DFT results

| Formula | Space group | Method | Result | expt. |
|---|---|---|---|---|
| CsPdPSe4 | I4/mcm | r2SCAN+rVV10 | theoretical density 3.96 g/cm3; decomposition energy (negative if stable) 39 meV/atom; cohesive energy (E$_{coh}$) 3.38 eV per atom | - |
| Pt$_{2}$Mg$_{2}$Ba | I4/mmm | PBE | theoretical density 8.24 g/cm3; decomposition energy (negative if stable) -15 meV/atom; cohesive energy (E$_{coh}$) 3.96 eV per atom; D(E$_{F}$) 0.38 per eV per atom | - |
| matlockite (lead chloride fluoride) | - | optB86b-vdW | theoretical density 7.13 g/cm3; decomposition energy (negative if stable) -40 meV/atom | density = 7.12 g/cm³ (matlockite, microbalance) |
| Bi$_{2}$BaLi$_{4}$Te | P4/mmm | r2SCAN+rVV10 | theoretical density 5.57 g/cm3; decomposition energy (negative if stable) 16 meV/atom; cohesive energy (E$_{coh}$) 2.97 eV per atom | - |
| PbHgMg | F-43m | r2SCAN | theoretical density 8.47 g/cm3; decomposition energy (negative if stable) 203 meV/atom; cohesive energy (E$_{coh}$) 1.61 eV per atom; D(E$_{F}$) 0.25 per eV per atom | - |
| WTaAs$_{2}$ | P-6m2 | r2SCAN | theoretical density 12.75 g/cm3; decomposition energy (negative if stable) 159 meV/atom; D(E$_{F}$) 0.49 per eV per atom | - |
| CaBaSb | I4/mmm | r2SCAN+rVV10 | theoretical density 4.45 g/cm3; decomposition energy (negative if stable) -45 meV/atom; cohesive energy (E$_{coh}$) 3.57 eV per atom; D(E$_{F}$) 0.21 per eV per atom | - |
| beryllium imide | P6/m | r2SCAN+rVV10 | theoretical density 1.93 g/cm3; decomposition energy (negative if stable) 97 meV/atom; cohesive energy (E$_{coh}$) 4.47 eV per atom | - |
| Bi$_{2}$Th | P4/nmm | r2SCAN | theoretical density 11.15 g/cm3; decomposition energy (negative if stable) -42 meV/atom; cohesive energy (E$_{coh}$) 4.16 eV per atom; D(E$_{F}$) 0.39 per eV per atom | - |
| anti-NiAs-type rhodium monoboride | - | r2SCAN+rVV10 | theoretical density 9.41 g/cm3; decomposition energy (negative if stable) -68 meV/atom; cohesive energy (E$_{coh}$) 6.50 eV per atom; D(E$_{F}$) 0.13 per eV per atom | - |
| HfCuTlSe$_{3}$ | Cmcm | r2SCAN+rVV10 | theoretical density 8.15 g/cm3; decomposition energy (negative if stable) -14 meV/atom; cohesive energy (E$_{coh}$) 4.54 eV per atom | - |
| CoBe | Pm-3m | r2SCAN | theoretical density 6.62 g/cm3; decomposition energy (negative if stable) 4 meV/atom; cohesive energy (E$_{coh}$) 4.44 eV per atom; D(E$_{F}$) 0.85 per eV per atom | density = 6.307 g/cm³ (X-ray density) |
| Nb2MoOs | Fm-3m | r2SCAN | theoretical density 12.03 g/cm3; decomposition energy (negative if stable) -82 meV/atom; cohesive energy (E$_{coh}$) 6.97 eV per atom; D(E$_{F}$) 0.33 per eV per atom | - |
| ScCO$_{3}$(OH) | C2/m | r2SCAN+D4 | theoretical density 2.34 g/cm3; decomposition energy (negative if stable) 73 meV/atom | - |
| AlBaSi | P6$_{3}$/mmc | r2SCAN | theoretical density 3.83 g/cm3; decomposition energy (negative if stable) -40 meV/atom; cohesive energy (E$_{coh}$) 3.91 eV per atom; D(E$_{F}$) 0.45 per eV per atom | - |
| Ir$_{2}$RaSi$_{2}$ | I4/mmm | PBEsol | theoretical density 10.67 g/cm3; D(E$_{F}$) 0.26 per eV per atom | - |
| Be$_{7}$SiN$_{6}$ | Pmn2$_{1}$ | r2SCAN | theoretical density 2.87 g/cm3; decomposition energy (negative if stable) 38 meV/atom; cohesive energy (E$_{coh}$) 5.52 eV per atom | - |
| BaNaSb | P-62m | r2SCAN+rVV10 | theoretical density 4.47 g/cm3; decomposition energy (negative if stable) -80 meV/atom; cohesive energy (E$_{coh}$) 3.12 eV per atom | - |
| AlCsSiS$_{4}$ | I-4 | r2SCAN+rVV10 | theoretical density 2.75 g/cm3; cohesive energy (E$_{coh}$) 4.36 eV per atom | - |
| lead metastannate | R-3 | r2SCAN | theoretical density 7.13 g/cm3; decomposition energy (negative if stable) 20 meV/atom; cohesive energy (E$_{coh}$) 4.54 eV per atom | PbSnO3 (phase not stated): density = 8.1 g/cm³ |
| Mn$_{2}$WB$_{4}$ | Immm | r2SCAN | theoretical density 9.37 g/cm3; decomposition energy (negative if stable) 37 meV/atom; cohesive energy (E$_{coh}$) 5.99 eV per atom; D(E$_{F}$) 0.30 per eV per atom | - |
| CuAg$_{3}$BaS$_{3}$ | Cmcm | r2SCAN | theoretical density 6.00 g/cm3; decomposition energy (negative if stable) -12 meV/atom; cohesive energy (E$_{coh}$) 3.67 eV per atom | - |
| TlPb3SeS3 | Pm-3m | r2SCAN | theoretical density 7.71 g/cm3; decomposition energy (negative if stable) 45 meV/atom; cohesive energy (E$_{coh}$) 3.29 eV per atom; D(E$_{F}$) 0.25 per eV per atom | - |
| Sn$_{2}$Na$_{2}$O$_{3}$ | P1 | r2SCAN | theoretical density 4.43 g/cm3; decomposition energy (negative if stable) 112 meV/atom; cohesive energy (E$_{coh}$) 3.99 eV per atom | - |